Calculated properties

[rev-vdW-DF2] amorphous InGaZnO₄ slab bearing 6.9 OH per square nanometer of surface, band of the Si-O stretch of O bonded to Ga and Si (mixed with the Ga-O stretch of O bonded to Ga and Si; one mode per cell) at the reacting site before the step O-H* + O-SiMe2(NMe2)* → (O)2SiMe2* + HNMe2 (earlier: SiMe2(NMe2)2 binds at O-H and loses NMe2 as HNMe2), in-plane cell area of 1.2 nm² (remark: not checked against measurements; one small patch, and a learned potential made the glass): IR intensity per cell from the dynamic dipole normal to the surface = 53 km/mol
[rev-vdW-DF2] a-SiO₂ (4.1 F/nm²), band of the Si-F stretch of F bonded to Si (4 modes per cell), in-plane cell area of 1.5 nm² (remark: not checked against measurements; one small patch, and a learned potential made the glass): IR intensity per cell from the dynamic dipole normal to the surface = 160 km/mol